DFT results

Y5Au4In (P4/mmm) by r²SCAN -> B0 85 GPa
LaAg₂Cl₅ (C2/c, #15) by r2SCAN+rVV10 shifted to the HSE06 gap -> long-wavelength limit of the optical refractive index n∞ 1.88, ε∞ 3.52, RI at 589 nm 1.92, birefringence in the long-wavelength limit 0.050, optical anisotropy Δn (589 nm) 0.056, Abbe number 30